DFT results

| compound | space group | case | method | remark | result |
|---|---|---|---|---|---|
| HfO2 | Pca21 | Sc on Hf's site next to Sc on Hf's site, in its lowest form at each charge | DFT-r2SCAN | not checked against measurements | minimum principal component of the elastic dipole tensor for q = 0 (positive = expansive) -1.8 eV; P_2 (q = 0), elastic dipole tensor eigenvalue with P_1 ≤ P_2 ≤ P_3 (positive for expansion) 7.0 eV; maximum eigenvalue of the elastic dipole tensor P_ij for q = 0 (positive = expansive) 10.9 eV |
| the reaction TiCpCl3(g) + 7/2 SiH3N(CH3)2(g) → TiSi2(s) + CpH(g) + 7/2 CH3NCH2(g) + 3/2 SiCl2(g) + 13/2 H2(g) | - | - | optB88-vdW//rev-vdW-DF2 | this method missed its lab check, putting depositions too far uphill | E_elec(products) − E_elec(reactants) 8.16 eV; Gibbs free energy of reaction at 200 °C and 1 bar partial pressure of each gas 2.39 eV; Gibbs free energy of reaction at 300 °C and 1 bar partial pressure of each gas 1.37 eV; Gibbs free energy of reaction at 400 °C and 1 bar partial pressure of each gas 0.34 eV |
| anatase TiO2 with 2 Al for Ti and 1 O vacancy in 32 formula units | - | lowest arrangement found, stress-free, space group C2/m, the ideal anatase cell's axes a ≤ b | PBEsol on r²SCAN+rVV10 geometries | this method missed its lab check | high-frequency dielectric constant along a 6.47; ion-clamped dielectric constant along b 6.35; electronic (ion-clamped) permittivity along c 5.98 |
| bare Ru(0001) | - | band of the bend of CH bonded to two C and Ru (mixed with the bend of CH bonded to two C; the 3rd highest in wavenumber of 6 such; 2 modes per cell) at the reacting site before the step C5H5* + H* → CpH (earlier: CpH dissociates at a bond to H), 1.0 nm² cell | DFT-PBEsol | such values missed their lab check in r2SCAN+rVV10 | intensity-weighted average harmonic wavenumber 1016 cm-1 |
| hydroxylated α-cristobalite SiO2(101) (single silanols, 4.9 OH/nm²) | - | band of the antisymmetric Si-C stretch of CH3 bonded to Si (mixed with the rock of CH3 bonded to Si; skeletal bend at Si bonded to two C and two O; one mode per cell) at the reacting site after the step O-H* + SiMe3(OEt) → O-SiMe2(OEt)* + CH4, 1.6 nm² cell | DFT-PBEsol | the product may have lower forms | average length of the stretching bonds 1.851 angstrom |
| clean monoclinic ZrO2(001) surface | - | C atom (in C2H5S; bonded to 3 H and C) of reacted EtSH (split into C2H5S (on Zr) and H (on O)), coverage 0.93 per nm² | r²SCAN+rVV10 | the surface is metastable, as it has a lower form; other products may be lower | interatomic distance between bonded C and H atoms 1.09 angstrom; C-C bond distance 1.52 angstrom; height z (z = 0 at the top heavy atom of the adsorbate-free surface) 3.0 angstrom |
| Si dangling bond back-bonded to one Ge, one O and one Si near the interface of HfO2/SiO2 on Si0.5Ge0.5(001) pseudomorphically strained to Si | - | 0.7 Å into the Si0.5Ge0.5 from interface 1, the upper (001) face of Si0.5Ge0.5 against SiO2, total charge 0, reaction: among the atoms of Si• + H2S, a step that breaks Ge-Si, Hf-S and S-H and forms Si-H and Si-S | HSE06 + transition-state theory with a kT/h prefactor | one path at one site in one model; a more direct path may be much lower; not checked against measurements | log10(k_forward [s⁻¹]), ZPE included, at 125 °C -10.6; log10(k_forward [s⁻¹]), ZPE included, at 400 °C -0.8; common logarithm of the zero-point-corrected back-reaction rate in s⁻¹ at 125 °C -9.3; common logarithm of the zero-point-corrected back-reaction rate in s⁻¹ at 400 °C 0.0 |
| AlN(0001), with three F for every four top Al atoms, after adsorbing 1.0 HF per nm² | - | 1.00 nm² cell | r²SCAN+rVV10 | a rebuilt layer, which a real surface needn't reach; the polar slab has an unscreened field | ⟨q_Bader⟩ before modification, surface Al sites taking up 1 added F 2.52 e; Q_Bader (mean, after modification) of surface Al bonded to 1 added F 2.53 e; average bond length d_avg of unbroken back bonds to F and N (pre-modification, surface Al that bonds to 1 added F) 1.970 angstrom; average bond length d_avg of unbroken back bonds to F and N (modified surface, surface Al bonded to 1 added F) 2.051 angstrom |
| one Sn atom adsorbed on clean p(2×2)-reconstructed Si(100) with asymmetric dimers | - | - | HSE06//r²SCAN+rVV10 | the same calculation in r2SCAN+rVV10 missed its lab check on barriers; assumes that the spin changes freely along the path | hopping barrier along the easiest diffusion direction 0.342 eV |
| the reaction HCN* → CN* + H* on Rh(100) | - | - | rev-vdW-DF2 | not checked against measurements | ΔE_r (each adsorbed species calculated separately) -0.09 eV |
| perovskite NaTaO3 | - | (110) film at 0% biaxial strain, space group P-1, pseudocubic axes a ≤ b | DFT (LDA) | not checked against measurements | a-axis length 3.844 angstrom; lattice constant b 3.851 angstrom; unit cell parameter c 3.847 angstrom; cell volume per formula unit 56.94 Å³; average bond angle at anions shared by neighboring octahedra 155.0 deg; maximum absolute deviation of the lattice angles α, β, γ from 90° 0.4 deg |
| the reaction SiHCl3* → SiCl3* + H* on Si-terminated tetragonal WSi2(112) precovered with 12.9 O per nm² | - | 1.24 nm² cell | RPBE//rev-vdW-DF2 | the surface itself rearranges; may include a further rebuilding of the surface; the reactant is unbound in this method, so this means little | activation energy from the adsorbed reactant 1.56 eV |
| hexagonal lanthanum(III) oxide | - | substitutional copper on the lanthanum site, charge +2, spin 1, about C1 symmetry, nucleus: La with 7 O at 2.33 to 2.78 Å, 2.78 Å from the atom with the most spin, mean of 2 alike | r²SCAN on HSE06 geometries | a lower, rearranged state exists | spin density integrated over the atom's Voronoi cell -0.005 electrons |
| reaction AlH3(N(CH3)3)* → AlH3* + N(CH3)3* on Al/Co-terminated CoAl(110) precovered with 14.3 Al per nm² | - | 0.91 nm² cell | rev-vdW-DF2 | this method missed its lab check on clean surfaces' barriers; the clean surface was searched harder than the layer | coverage-induced shift of the transition-state energy from its clean-surface value, both relative to the gas phase 1.67 eV |
| pristine α-Al2O3(1-102) | - | surface Al atom (bonded to 5 O, and to Cl of the adsorbate; 0.3 Å below the adsorbate-free surface's top heavy atom) beside intact adsorbed SiMe3Cl, coverage 0.82 per nm² | PBEsol ΔSCF on r²SCAN+rVV10 geometries | its lab check passed, but had no case like this; its calibration, in a metal, may not carry over; at best metastable, as a reacted form is lower | Al 2p3/2 binding energy (referenced to the vacuum level of the adsorbate-free surface, calibrated to one measured line) 79.16 eV |
| C-type dysprosium(III) oxide | - | iron at an interstitial site | r²SCAN with HSE06 band edges | a lower state may be missing; less sure for a partly filled d or f shell; an unsure finite-size correction; the carriers may be the host's own; a charge may not be stable; the host's gap may be too narrow | E(4+/3+) - E_VBM 0.41 eV; E_CBM - E(4+/3+) 5.04 eV |
| cleavage of the Si–Si bond in the Si cluster model SiH2(SiH3)-SiH3 by HF in water | - | 4 further explicit waters, etchant at 1 mol/L, an alternative to the lowest path found, associative path | ωB97M-V/SMD//B3LYP-D4 | this method missed its lab check | largest free energy barrier at 25 °C measured from the reactants or any preceding minimum 108.6 kJ mol⁻¹ |
| 4H-SiC | P63mc | Pd on Si's site, 4H polytype, charge -2, spin 1, on the hexagonal site of Si, about C3v symmetry, nucleus: C with 3 Si at 1.80 Å and 1 Pd at 2.14 Å, 2.14 Å from the atom with the most spin | DFT-HSE06 | the ground state is unsure | isotropic ¹³C hyperfine coupling constant -3.98 MHz; b(¹³C) (where A∥ = a + 2b) -0.44 MHz; spin density integrated over the atom's Voronoi cell 0.030 electrons; net s-electron spin within the atom's projector augmented-wave sphere -0.001 electrons; spin-up minus spin-down p occupation in the atom's PAW sphere 0.006 electrons |
| zinc-blende ZnSe | F-43m, #216 | substitutional tin on the zinc site, charge 0, atom: Zn with 4 Se at 2.44 to 2.46 Å, 4.1 Å from the defect | HSE06 ΔSCF on r²SCAN geometries | such values missed their lab check, which had only other elements | change in zinc 2p binding energy from its perfect-crystal value 0.00 eV |
| amorphous HfAl2O5 | - | reaction Al-O + H2 → Al-H + H-O of one molecule with one Al-O bond, at one 1.73 Å bond picked for a low product, with the attacked Al bonded to 4 O, and the leaving O to 3 Al at angles of 116° and 125° to the bond | r²SCAN+rVV10 | a learned potential made the glass | calculated HOMO–LUMO gap at Γ of the initial molecule-free cell 4.72 eV; calculated zone-centre energy gap of the cell before the neighbouring molecule reacts 4.79 eV |
| transition state of the gas-phase abstraction Cu(iPr-amd) + NH2 → Cu(CH3CH(CH2)NC(CH3)NCH(CH3)CH3) + NH3 | - | doublet path; iPr-amd: N,N'-diisopropylacetamidinate | ωB97X-D3(BJ) | - | C···H separation in the bond undergoing cleavage 1.42 angstrom; C-H Mayer bond order (breaking bond) 0.51; incipient N–H bond distance 1.28 angstrom; BO_Mayer(N–H) of the forming bond 0.52 |
| ScAl | Pm-3m | Bi on Sc's site | DFT-r2SCAN | not checked against measurements; may not be converged with the cell's size | dissolution energy of Bi with elemental bulk Bi and Sc as reference states 2.51 eV |
| amorphous In-Ga-Zn-O (In:Ga:Zn = 1:2:1) | - | Ga atom (bonded to 5 O; 3.33 Å from the defect) at an O vacancy holding two H (charge +2; as one H on metal and a hydroxyl; the missing O was bonded to 2 In, 1 Ga and 1 Zn; nearest metals Zn at 2.0 Å, In at 2.2 Å, In at 2.3 Å, Ga at 2.5 Å and In at 3.4 Å) | HSE06 on r²SCAN geometries | such values missed their lab check; a learned potential made the glass | C_Q (e²qQ/h) of ⁷¹Ga 13.6 MHz |
| amorphous In-Ga-Zn oxide (In:Ga:Zn = 4:2:3) | - | O vacancy holding one H (charge 0; as H on metal; the missing O was bonded to 1 In, 1 Ga and 2 Zn; nearest metals Zn at 1.8 Å, Ga at 1.9 Å, Zn at 2.1 Å, In at 2.6 Å and Zn at 3.3 Å) | DFT-HSE06 | not checked against measurements; a learned potential made the glass; it may ionize in a larger cell | energy measured from the midpoint of the two neighbouring charge states' energies (never thermodynamically stable if positive) 0.45 eV |